Within HSE06 on r²SCAN+rVV10 geometries, zb-AlN:Sc with Sc on 66.7% of cation sites (stress-free, one quasi-random Sc32Al16N48 cell) (remark: not checked against measurements) is found to have an energy relative to the rock salt phase of 310.3 meV per formula unit.